First-principles data

elementary step Nb(N(CH3)2)_ad → Nb_ad + N(CH3)2_ad on silicon-terminated NbSi2(10-12) by harmonic transition-state theory on RPBE//rev-vdW-DF2 (remark: the surface itself rearranges) -> lg(k_rev/s⁻¹) at 300 °C, site-normalised, unit coverages 7.8
Ni(111) with adsorbed CH3N(C)CH2CO by rev-vdW-DF2 -> smallest bond length between C of the adsorbate and Ni of the surface 1.80 Å, smallest bond length between O of the adsorbate and Ni of the surface 1.95 Å, longest intra-adsorbate C-N bond length 1.46 Å, C-C bond length of the adsorbed species 1.53 Å, C–O bond distance in the adsorbate 1.28 Å
amorphous In-Zn-O with In:Zn = 1:3, Zn atom (bonded to 5 O; to 4 O without the defect; 3.52 Å from the defect) at an O vacancy (charge 0; the missing O was bonded to 1 In and 3 Zn; nearest metals Zn at 1.7 Å, In at 1.9 Å, Zn at 2.1 Å, Zn at 2.4 Å and Zn at 3.2 Å) by r²SCAN (remark: not checked against measurements; a learned potential made the glass; it may ionize in a larger cell; with the core hole its sign may differ) -> initial-state chemical shift of the Zn 1s binding energy from its mean in the defect-free film 0.02 eV, Zn 1s binding energy shift without final-state effects, relative to the same atom in the absence of the defect 0.02 eV
SiFI adsorbed on the Si-terminated CoSi2(111) surface by optB88-vdW//rev-vdW-DF2 (remark: the same calculation in rev-vdW-DF2 missed its lab check) -> energy of formation from HF(g), SiH4(g), HI(g) and H2(g) -2.77 eV
clean AlN(10-10) surface, surface Al atom (bonded to 3 N, and to N of the adsorbate; 0.1 Å above the adsorbate-free surface's top heavy atom) beside the adsorbed product of the step SiMe3(NMe2) → SiMe3* + NMe2*, adsorbed at a surface density of 1.08 × 10¹⁴ per cm² by PBEsol ΔSCF on r2SCAN+rVV10 geometries (remark: its lab check passed, but had no case like this; the product may have lower forms) -> binding energy offset of the aluminum 2p3/2 photoemission peak from the substrate's own peak 0.31 eV
gaseous Co(NO)(PF3), name: nitrosyl(trifluorophosphine)cobalt by ωB97M-V//ωB97X-D3(BJ) (remark: not checked against measurements; spin-contaminated) -> adiabatic electron affinity 1.63 eV
AlN (wurtzite), Gd content 8.33% of cation sites, (0001) thin film under -1% biaxial strain, one quasirandom Al44Gd4N48 supercell by r2SCAN+rVV10 (remark: not checked against measurements) -> a-axis lattice constant 3.137 Å, lattice parameter c 5.069 Å
hydroxylated monoclinic HfO2(-111), with 2.3 terminal OH and 2.3 bridging OH per nm², reaction SiMe3(NMe2) → SiMe3* + NMe2* (with further changes of bonds; SiMe3(NMe2) = (dimethylamino)trimethylsilane), 1.31 nm² cell by rev-vdW-DF2//r2SCAN+rVV10 (remark: r2SCAN+rVV10 missed its lab check on barriers; a lower path may exist) -> energy barrier with respect to the adsorbed state 1.20 eV, transition-state energy relative to the separated reactants 0.22 eV
fragmentation of gaseous SiH2Cl⁺ to SiHCl⁺ and a neutral H atom by ωB97M-V//ωB97X-D3(BJ) (remark: not checked against measurements) -> ΔE_diss(0 K) 3.75 eV
Mo_3 cluster on a 1T-PtSe2 monolayer, energetically preferred 3D or upright adsorption geometry by r2SCAN+rVV10 (remark: a lower structure may have been missed) -> minimum Mo–Mo distance within the cluster 2.07 Å, nearest-neighbor distance to a surface Se atom 2.47 Å, Q_Bader of the cluster 1.07 e, total Hirshfeld spin moment of the cluster 0.1 μ_B, E_adh (vs. isolated cluster at its as-adsorbed geometry, positive if bound) 3.96 eV
amorphous SnO2 by r²SCAN (remark: a learned potential made the glass; not checked against measurements) -> share of linked metal-oxygen polyhedra that share a corner 71 %, share of linked metal-oxygen polyhedra that share an edge 28 %, share of linked metal-oxygen polyhedra that share a face 1 %
the reaction CFCOH* → CFCO* + H* on Cu(111) by harmonic transition-state theory on rev-vdW-DF2 (remark: this method missed its lab check on barriers) -> log10(kf/s⁻¹) at 200 °C 0.3, log10(kf/s⁻¹) at 300 °C 2.6, log10(kf/s⁻¹) at 400 °C 4.2, lg(k_rev/s⁻¹) at 300 °C, site-normalised, unit coverages 4.3, log10 of the reactive sticking coefficient at 300 °C 0.0
otherwise H-terminated Ge(110), band of the bend of SiH bonded to two Cl and Ge (the higher in wavenumber of 2 such; one mode per cell) at the reacting site after the step SiH2Cl2(g) → SiHCl2* + H* (at two bonded surface atoms (bare Ge and bare Ge)), simulation cell of 1.4 nm² by rev-vdW-DF2 (remark: not checked against measurements; the product may have lower forms) -> IR intensity per cell with the field normal to the surface 0.0 km/mol
gas-phase reaction SiH3(NHtBu) → SiH2 + tBuNH2 by CCSD(T)//PBE0-D3(BJ) (remark: not checked against measurements) -> ΔH_rxn at 298 K 269.4 kJ/mol
the reaction CHC(O)CC(C)O* → CC(O)CC(C)O* + H* on Mo(321) by r2SCAN+rVV10//rev-vdW-DF2 (remark: the same calculation in rev-vdW-DF2 missed its lab check) -> energy barrier for the surface reaction from the adsorbed initial state 0.92 eV
Pca2_1 ZrO2:(Gd,Ge) with 12.5% Gd and 6.25% Ge on the cation sublattice and 3.12% charge-compensating V_O on the O sublattice, at zero stress, single quasirandom Zr26Gd4Ge2O62 supercell without domain walls, tensor axes: 1 long axis, 3 along P (P = 0 in fluorite) by PBEsol (remark: not checked against measurements; the polar phase is strongly distorted) -> elastic stiffness C44 56 GPa, elastic stiffness C55 56 GPa, elastic stiffness C66 77 GPa
low-density a-InGaZnO4 model with ρ = 5.53 g·cm⁻³, Ga atom (bonded to 4 O; 3.37 Å from the defect) at interstitial H (charge -1; as a hydroxyl; nearest metals Ga at 2.4 Å, Zn at 2.5 Å, In at 3.1 Å, Ga at 3.4 Å and Zn at 3.6 Å) by r²SCAN (remark: not checked against measurements; a learned potential made the glass; metals trap two of the electrons, and in HSE06 such forms are almost never as stable as charge +1; includes a lasting rearrangement of the glass; without the cell's charged background, about 0.2 eV higher per unit of positive charge; with the core hole its sign may differ) -> initial-state chemical shift of the Ga 1s binding energy from its mean in the defect-free film 0.03 eV, Ga 1s binding energy shift without final-state effects, relative to the same atom in the absence of the defect 0.00 eV
solid Ga(C8H14NO)(NMe2)2 (C8H14NO has SMILES CC([O-])=CC(C)=NC(C)C), molecular crystal, space group P21/c, 4 formula units per primitive cell by r2SCAN-D4//rev-vdW-DF2 (remark: the same calculation in rev-vdW-DF2 missed its lab check on differences between like compounds) -> energy of sublimation in the static-lattice approximation 114.3 kJ/mol, latent heat of sublimation at 298 K, estimated by subtracting 2RT from the static energy 109.4 kJ/mol, D4 term of the sublimation energy excluding zero-point and thermal effects 69.3 kJ/mol
wurtzite GaN (P63mc), interstitial W, net spin 0 μB at charge +6 and 1 μB at charge +5, in a metastable form at charge +5 by HSE06 (remark: the same atoms are lower as another defect; an unsure charge correction; such values missed their lab check) -> reorganisation energy λ for q = +6, starting at the q = +5 equilibrium geometry 0.81 eV, Huang–Rhys S of the final charge state +6 after a vertical transition at the geometry of charge state +5 24, effective mode energy in charge state +6, one-dimensional +6/+5 configuration coordinate 30 meV, reorganisation energy λ for q = +5, starting at the q = +6 equilibrium geometry 0.70 eV, Huang–Rhys S of the final charge state +5 after a vertical transition at the geometry of charge state +6 22, effective mode energy in charge state +5, one-dimensional +6/+5 configuration coordinate 27 meV
amorphous In-Zn-O with In:Zn = 1:1, O atom (bonded to 3 In and 1 Zn; to 4 In and 1 Zn without the defect; 3.78 Å from the defect) at interstitial H (charge -1; as H on metal; nearest metals Zn at 1.7 Å, In at 1.8 Å, Zn at 2.7 Å, Zn at 2.8 Å and Zn at 2.8 Å) by r²SCAN (remark: not checked against measurements; a learned potential made the glass; usually not the lowest form at this charge; without the cell's charged background, about 0.2 eV higher per unit of positive charge; with the core hole its sign may differ) -> initial-state chemical shift of the O 1s binding energy from its mean in the defect-free film 0.24 eV, O 1s binding energy shift without final-state effects, relative to the same atom in the absence of the defect -0.08 eV
(2×1)-reconstructed Si(001) slab with the remaining surface sites capped by Cl atoms, reaction Si3H8(g) → SiH(SiH3)2* + H* (dissociative adsorption) at the two atoms of one dimer (bare Si and bare Si), simulation cell of area 2.36 nm² by RPBE//r2SCAN+rVV10 (remark: not checked against measurements) -> initial-state adsorption energy ΔE_ads (negative if energetically favourable) 0.27 eV, reaction energy ΔE (separated reactants → product) -1.25 eV
self-trapped hole center in the peroxide configuration (q = +2) in amorphous In-Ga-Zn oxide (2:1:1 cation ratio), within a few Å of an O atom contributing to the VBM, initially fourfold coordinated by Zn (1.92, 1.98, 2.09 Å) and In (2.13 Å) by HSE06 (remark: a learned potential made the glass; not checked against measurements, and a related check on crystals missed; a single hole may be bound too weakly; one site in one model) -> correlation energy U -0.66 eV
nitrogen substituted for one titanium atom lying 1.3 Å beneath the aluminum-terminated (110) surface of gamma TiAl, 4-atom reference cell for Miller indices, N off its nominal site in the optimized geometry by r2SCAN+rVV10 on rescaled rev-vdW-DF2 geometries (remark: the same calculation in rev-vdW-DF2 missed its lab check on pure metals; the slab may have a lower magnetic state) -> formation energy of substitutional N at the Ti site relative to NH3(g) − 3/2 H2(g) and Ti(s) 0.87 eV, impurity segregation energy, E(this site) − E(same site type 4.2 Å deep) 0.28 eV
second transition state in the aqueous oxidation of the Si-H bond of SiH(SiH3)2-H (a cluster model of silicon) by HO2⁻, 3 further explicit waters, etchant at 1 mol/L, multistep oxidation; at this point: H-O forms, Si-H breaks, O-O breaks and H transfer by B3LYP-D4/C-PCM -> r(Si–H_leaving) 1.627 Å, imag. freq. (abs. value) 662 cm⁻¹
Ti(CH3)Cl on the Si-terminated (021) facet of TiSi2 in the C49 structure (axis convention a < c < b) by r2SCAN+rVV10//rev-vdW-DF2 (remark: the same calculation in rev-vdW-DF2 missed its lab check) -> formation energy referenced to solid Ti and gas-phase CH4, HCl and H2 -2.38 eV
α-AlF3(01-12) with one added AlF3 unit, ligand transfer F* + AlCl(CH3)2 → CH3* + AlFCl(CH3), which hands CH3 to the added Al atom (originally bonded to 5 F; already with 2 CH3 in place of as many F), 1.92 nm² cell by r2SCAN+rVV10 (remark: not checked against measurements) -> initial-state adsorption energy E_ads (negative values indicate binding) -2.29 eV
W(110) with adsorbed WOCl2 by rev-vdW-DF2 (remark: this method missed its lab check; some starts fell apart, so it may be short-lived) -> adsorption energy (negative values indicate binding) -5.21 eV, formation energy referenced to solid W and gas-phase HCl, H2O and H2 -3.68 eV
elementary step Si2H6* → 2 SiH3* on TiSi(210) with Si termination (indexed with b < c < a) by rev-vdW-DF2 (remark: this method missed its lab check; an adsorbate has partly split) -> energy barrier for the surface reaction from the adsorbed initial state 0.55 eV
gaseous As(OEt)⁻, doublet, anion of: ethoxoarsenic by ωB97X-D3(BJ) -> Hirshfeld charge on As -0.58 e, stockholder (Hirshfeld) charge on the EtO ligand -0.42 e, Hirshfeld Nα − Nβ for the As atom 0.88, sum of Hirshfeld atomic spin populations over the ethoxide ligand 0.12
α-quartz SiO2 (P3221), C on Si's site next to P on Si's site, charge 0, spin 1/2, about C1 symmetry, nucleus: P with 4 O at 1.45 to 1.58 Å, part of the defect, 4.01 Å from the atom with the most spin by DD-PBE0 on HSE06 geometries (remark: this charge is never the stable one; the isotropic part lacks core polarization) -> isotropic hfcc a(³¹P) 1.03 MHz, dipolar ³¹P hyperfine coupling T (A∥ = A_iso + 2T) 0.40 MHz
AlMe3 adsorbed on Pt(111), with a quarter layer of O in fcc hollows (2×2), coverage 0.94 per nm², intact by rev-vdW-DF2 (remark: not checked against measurements; counts from the monomer, though the vapour can be largely dimers; at best metastable, as a reacted form is lower in r2SCAN+rVV10) -> E_ads (negative for stable adsorption) -0.73 eV
a-Si2N2O with 1.7 NH2, 3.4 OH and 3.4 NH surface sites per nm², band of the scissor of NH2 bonded to Si (2 modes per cell), simulation cell of 1.2 nm² by r2SCAN+rVV10 (remark: such values missed their lab check in r2SCAN+rVV10; one small patch, and a learned potential made the glass) -> harmonic vibrational frequency (intensity-weighted average) 1579 cm⁻¹, ω_harm (D in place of H) 1185 cm⁻¹